Crystal	Space group	Theory	Calculated band gap [eV]
TlGaO2	R32	r2SCAN	2.97
thorium iron nickel iodide Th2FeNiI	P-6m2	r2SCAN	0.00